Computed values

Within r²SCAN, the Ta_W–H_i center in 2H-WS2 (2H polytype, at the measured lattice, charge 0, C2v symmetry, local vibrational mode: the 3rd highest of 4) is found to have a H→D isotope shift of the defect's harmonic vibrational frequency of -213.7 cm⁻¹ and a ν(H)/ν(D) (harmonic, H → D at the defect) of 1.381.

Pt on Co's site in Co (Fm-3m) was studied in RPBE (remark: this method missed its lab check), where its ΔEf at a hydrostatic volume change ΔV/V0 = -1.5% equals 104 meV, its ΔEf at a hydrostatic volume change ΔV/V0 = +1.5% equals -97 meV, its change in defect formation energy at -2% biaxial strain in the (111) plane equals 220 meV, its change in defect formation energy at +2% biaxial strain in the (111) plane equals -175 meV, its strain-induced shift in formation energy, uniaxial stress along [100], ε = -1% equals 19 meV and its strain-induced shift in formation energy, uniaxial stress along [100], ε = +1% equals -17 meV.

An O atom (bonded to 1 B at 1.35 Å and 1 Si at 1.60 Å with an angle of 151°; bonded to the added B; 4.2 Å into the amorphous SiO2 from the interface) at a Si dangling bond (backed by three O) with B in place of the Si (charge 0; 4.1 Å into the amorphous SiO2 from the interface) in a stack of SiO2 on Si0.75Ge0.25(110) strained to Si was studied in HSE (remark: one small model of the interface), where its ground-state IAO charge of O equals -0.71 e.

the reaction Rh(CH2CHCHCH2)(Cp)* → Rh(Cp)* + CH2CHCHCH2* on Rh(111) precovered with 12.7 H per nm² (surface cell area 1.57 nm²) was studied in optB88-vdW//rev-vdW-DF2 (remark: the same calculation in rev-vdW-DF2 missed its lab check on clean surfaces' barriers; no saddle was found on the path), where its Ea,app along the proposed path (gas-phase reactant as reference) equals -0.48 eV.